1. AlNi (#221), C diffusing interstitially, at the highest saddle for diffusion in three dimensions, C next to 2 Ni and 2 Al: r²SCAN shortest C-Ni distance 1.85 Å, shortest C-Al distance 1.92 Å, distance of C from the nearest ideal Ni site 1.58 Å, length of C's hop 1.43 Å